Relaxed structures from a DFT study of Be on Al's site in Al2O3 (R-3c)

They can include metastable forms, forms that only their symmetry keeps from distorting, and reference structures, such as a clean host or a free molecule. Many lattices were held, and may come from another functional. Learned potentials proposed many of the starting structures, and made any amorphous part.

A supercell with the defect (31 Al, 1 Be and 48 O atoms, charge -1), relaxed in r2SCAN:
80
Lattice="4.7596 8.2438 0 9.5191 0 0 4.7596 -2.7479 -8.6642" pbc="T T T"
Al 9.515 0.003 -8.436
Al 14.278 -0.005 -8.436
Al 11.904 4.124 -8.436
Al 16.658 4.122 -8.391
O 5.616 -1.369 -7.661
O 7.905 -0.058 -7.66
O 12.654 5.549 -7.659
O 10.434 -1.371 -7.574
O 12.616 -0.109 -7.588
O 10.255 1.496 -7.588
O 15.007 1.479 -7.573
O 8.061 2.744 -7.57
O 12.824 2.736 -7.588
O 10.254 4.014 -7.573
O 15.003 4.012 -7.569
O 17.389 5.611 -7.569
Al 7.155 1.282 -6.752
Al 14.191 5.528 -6.752
Al 9.591 5.555 -6.752
Al 11.899 1.374 -6.744
Al 11.894 -1.388 -6.264
Al 9.51 2.759 -6.265
Al 14.293 2.751 -6.264
Be 7.14 -1.374 -5.68
O 4.031 -1.48 -5.411
O 8.735 -1.487 -5.382
O 6.439 0.062 -5.382
O 11.168 0.109 -5.417
O 8.604 1.371 -5.41
O 13.361 1.373 -5.417
O 6.416 2.617 -5.411
O 11.17 2.639 -5.417
O 8.803 4.247 -5.411
O 13.545 4.229 -5.411
O 11.005 5.545 -5.381
O 15.719 5.5 -5.41
Al 4.766 -0.002 -4.571
Al 9.515 -0.004 -4.571
Al 7.14 4.122 -4.583
Al 11.897 4.128 -4.571
Al 7.144 1.375 -4.094
Al 11.899 1.374 -4.093
Al 9.516 5.499 -4.093
Al 14.278 5.491 -4.093
O 3.303 0 -3.258
O 5.491 1.262 -3.25
O 10.247 1.26 -3.257
O 7.873 2.866 -3.256
O 12.625 2.862 -3.257
O 5.683 4.114 -3.257
O 10.44 4.125 -3.251
O 7.861 5.386 -3.256
O 15.005 6.98 -3.25
O 8.059 -0.002 -3.238
O 12.627 5.386 -3.237
O 10.249 6.982 -3.237
Al 4.753 2.742 -2.401
Al 9.527 2.746 -2.401
Al 7.137 6.878 -2.401
Al 11.899 6.87 -2.377
Al 4.748 0.005 -1.913
Al 9.53 0.007 -1.913
Al 7.14 4.122 -1.933
Al 11.9 4.109 -1.913
O 1.656 -0.119 -1.094
O 6.406 -0.117 -1.071
O 4.034 1.492 -1.094
O 8.762 1.491 -1.115
O 6.222 2.749 -1.086
O 10.97 2.747 -1.094
O 4.051 4.031 -1.115
O 8.788 4.013 -1.087
O 6.409 5.603 -1.087
O 11.177 5.604 -1.072
O 8.607 6.842 -1.115
O 13.357 6.877 -1.071
Al 7.137 1.373 -0.235
Al 4.76 5.499 -0.235
Al 9.522 5.494 -0.235
Al 2.38 1.374 -0.081

A supercell with the defect (31 Al, 1 Be and 48 O atoms, charge -1), relaxed in HSE06:
80
Lattice="4.7596 8.2438 0 9.5191 0 0 4.7596 -2.7479 -8.6642" pbc="T T T"
Al 9.515 0.004 -8.435
Al 14.277 -0.005 -8.435
Al 11.904 4.123 -8.435
Al 16.658 4.122 -8.389
O 5.615 -1.368 -7.662
O 7.906 -0.058 -7.66
O 12.653 5.549 -7.66
O 10.433 -1.371 -7.573
O 12.615 -0.11 -7.588
O 10.255 1.497 -7.588
O 15.008 1.479 -7.573
O 8.062 2.744 -7.57
O 12.825 2.736 -7.588
O 10.254 4.015 -7.573
O 15.003 4.011 -7.569
O 17.389 5.612 -7.57
Al 7.156 1.282 -6.753
Al 14.19 5.527 -6.753
Al 9.591 5.557 -6.753
Al 11.899 1.374 -6.745
Al 11.894 -1.388 -6.263
Al 9.51 2.759 -6.264
Al 14.294 2.75 -6.263
Be 7.14 -1.374 -5.679
O 4.032 -1.48 -5.411
O 8.732 -1.488 -5.38
O 6.442 0.06 -5.381
O 11.167 0.108 -5.417
O 8.604 1.37 -5.411
O 13.362 1.372 -5.417
O 6.417 2.616 -5.411
O 11.17 2.639 -5.417
O 8.804 4.247 -5.411
O 13.544 4.23 -5.411
O 11.006 5.548 -5.38
O 15.718 5.5 -5.41
Al 4.767 -0.002 -4.572
Al 9.514 -0.005 -4.572
Al 7.14 4.122 -4.584
Al 11.897 4.129 -4.572
Al 7.144 1.374 -4.092
Al 11.899 1.374 -4.092
Al 9.516 5.499 -4.092
Al 14.277 5.491 -4.092
O 3.304 0 -3.258
O 5.492 1.261 -3.251
O 10.247 1.26 -3.257
O 7.873 2.866 -3.256
O 12.625 2.862 -3.257
O 5.683 4.114 -3.256
O 10.44 4.125 -3.251
O 7.86 5.386 -3.256
O 15.004 6.98 -3.251
O 8.06 -0.002 -3.237
O 12.627 5.386 -3.237
O 10.249 6.982 -3.237
Al 4.753 2.741 -2.403
Al 9.527 2.746 -2.403
Al 7.137 6.878 -2.403
Al 11.899 6.87 -2.378
Al 4.748 0.005 -1.912
Al 9.53 0.007 -1.911
Al 7.14 4.122 -1.932
Al 11.9 4.108 -1.912
O 1.656 -0.12 -1.095
O 6.405 -0.117 -1.071
O 4.035 1.492 -1.095
O 8.762 1.491 -1.116
O 6.222 2.749 -1.086
O 10.969 2.748 -1.095
O 4.051 4.031 -1.115
O 8.788 4.012 -1.087
O 6.409 5.603 -1.087
O 11.177 5.604 -1.072
O 8.607 6.842 -1.115
O 13.356 6.877 -1.071
Al 7.136 1.373 -0.236
Al 4.76 5.499 -0.237
Al 9.522 5.494 -0.237
Al 2.379 1.374 -0.081

A supercell with the defect (31 Al, 1 Be and 48 O atoms, charge -1), relaxed in PBEsol:
80
Lattice="4.7596 8.2438 0 9.5191 0 0 4.7596 -2.7479 -8.6642" pbc="T T T"
Al 9.515 0.002 -8.43
Al 14.278 -0.005 -8.43
Al 11.903 4.125 -8.43
Al 16.658 4.122 -8.392
O 5.629 -1.363 -7.641
O 10.438 -1.372 -7.574
O 7.903 -0.073 -7.639
O 12.616 -0.11 -7.586
O 10.254 1.496 -7.586
O 15.006 1.484 -7.574
O 8.06 2.741 -7.57
O 12.824 2.738 -7.587
O 10.25 4.011 -7.574
O 15.001 4.014 -7.569
O 12.641 5.559 -7.637
O 17.392 5.612 -7.569
Al 7.151 1.287 -6.749
Al 11.899 1.374 -6.743
Al 14.196 5.528 -6.748
Al 9.588 5.55 -6.749
Al 11.895 -1.387 -6.261
Al 9.51 2.757 -6.261
Al 14.292 2.751 -6.261
Be 7.141 -1.375 -5.788
O 4.03 -1.482 -5.409
O 8.736 -1.49 -5.391
O 6.441 0.064 -5.392
O 11.168 0.109 -5.417
O 8.604 1.373 -5.409
O 13.361 1.373 -5.416
O 6.418 2.616 -5.412
O 11.171 2.638 -5.417
O 8.803 4.248 -5.412
O 13.547 4.229 -5.409
O 11.003 5.545 -5.391
O 15.718 5.5 -5.411
Al 4.772 -0.003 -4.577
Al 9.511 -0.009 -4.577
Al 7.14 4.122 -4.584
Al 11.895 4.134 -4.577
Al 7.145 1.371 -4.093
Al 11.899 1.374 -4.09
Al 9.519 5.501 -4.093
Al 14.274 5.493 -4.093
O 3.305 0 -3.256
O 5.491 1.26 -3.25
O 10.246 1.259 -3.255
O 7.871 2.867 -3.255
O 12.624 2.864 -3.255
O 5.684 4.115 -3.255
O 10.441 4.125 -3.251
O 7.861 5.385 -3.255
O 8.062 -0.001 -3.237
O 12.626 5.383 -3.236
O 10.247 6.984 -3.237
O 15.003 6.981 -3.25
Al 4.754 2.742 -2.403
Al 9.526 2.746 -2.404
Al 7.138 6.877 -2.403
Al 11.899 6.87 -2.386
Al 4.748 0.005 -1.913
Al 9.53 0.007 -1.912
Al 7.139 4.122 -1.931
Al 11.9 4.109 -1.912
O 1.658 -0.116 -1.09
O 6.407 -0.118 -1.072
O 4.031 1.491 -1.09
O 8.766 1.492 -1.11
O 6.22 2.748 -1.085
O 10.972 2.745 -1.09
O 4.05 4.026 -1.109
O 8.79 4.011 -1.086
O 6.409 5.605 -1.086
O 11.176 5.606 -1.072
O 8.604 6.846 -1.109
O 13.355 6.876 -1.071
Al 7.137 1.372 -0.236
Al 4.759 5.499 -0.236
Al 9.522 5.495 -0.236
Al 2.379 1.374 -0.091

A supercell with the defect (31 Al, 1 Be and 48 O atoms, charge -1), relaxed in RPBE:
80
Lattice="4.7596 8.2438 0 9.5191 0 0 4.7596 -2.7479 -8.6642" pbc="T T T"
Al 9.514 0.002 -8.429
Al 14.279 -0.005 -8.43
Al 11.903 4.125 -8.429
Al 16.658 4.122 -8.391
O 5.627 -1.361 -7.639
O 10.434 -1.372 -7.574
O 7.906 -0.072 -7.637
O 12.618 -0.107 -7.586
O 10.256 1.492 -7.586
O 15.008 1.48 -7.574
O 8.056 2.741 -7.57
O 12.821 2.738 -7.587
O 10.252 4.015 -7.574
O 15.003 4.018 -7.569
O 12.641 5.557 -7.635
O 17.395 5.608 -7.569
Al 7.152 1.286 -6.749
Al 11.899 1.374 -6.743
Al 14.196 5.529 -6.749
Al 9.589 5.551 -6.749
Al 11.895 -1.388 -6.261
Al 9.509 2.757 -6.261
Al 14.292 2.751 -6.261
Be 7.14 -1.375 -5.783
O 4.028 -1.478 -5.41
O 8.732 -1.486 -5.394
O 6.439 0.059 -5.395
O 11.166 0.106 -5.417
O 8.608 1.373 -5.409
O 13.365 1.372 -5.416
O 6.416 2.62 -5.412
O 11.169 2.642 -5.417
O 8.801 4.244 -5.412
O 13.545 4.225 -5.409
O 11.008 5.546 -5.394
O 15.722 5.5 -5.411
Al 4.773 -0.003 -4.578
Al 9.511 -0.01 -4.577
Al 7.14 4.122 -4.584
Al 11.895 4.134 -4.577
Al 7.145 1.371 -4.094
Al 11.899 1.374 -4.09
Al 9.519 5.501 -4.094
Al 14.274 5.492 -4.093
O 3.301 0 -3.256
O 5.494 1.263 -3.251
O 10.248 1.263 -3.256
O 7.874 2.863 -3.255
O 12.627 2.86 -3.256
O 5.68 4.115 -3.255
O 10.437 4.126 -3.251
O 7.863 5.389 -3.255
O 15.005 6.977 -3.25
O 8.058 -0.001 -3.237
O 12.628 5.387 -3.236
O 10.25 6.98 -3.237
Al 4.754 2.742 -2.403
Al 9.527 2.746 -2.403
Al 7.137 6.878 -2.403
Al 11.899 6.87 -2.385
Al 4.748 0.005 -1.913
Al 9.53 0.007 -1.912
Al 7.139 4.122 -1.931
Al 11.901 4.109 -1.912
O 1.656 -0.111 -1.09
O 6.404 -0.114 -1.072
O 4.028 1.488 -1.09
O 8.764 1.489 -1.11
O 6.224 2.748 -1.085
O 10.977 2.744 -1.09
O 4.048 4.03 -1.109
O 8.788 4.015 -1.086
O 6.407 5.602 -1.086
O 11.175 5.602 -1.072
O 8.608 6.846 -1.108
O 13.36 6.876 -1.071
Al 7.137 1.372 -0.236
Al 4.759 5.499 -0.236
Al 9.522 5.495 -0.236
Al 2.379 1.374 -0.089
